Computed values

1. Ta2Co (I4/mcm): SOGGA11 D(E) averaged from about 0.4 eV below to about 0.4 eV above EF 1.000 states/eV per atom